[r2SCAN] silver interstitial in amorphous HfO2, q = 0 e, averaged over the simulation cells (remark: a learned potential made the glass): Bader charge of Ag (at the start of migration) = 0.17 e, net spin moment (at the start of migration) = 1 μB, distance from Ag to its nearest atom (at the start of migration) = 2.31 Å, strain energy of the glass (at the start of migration) = 0.72 eV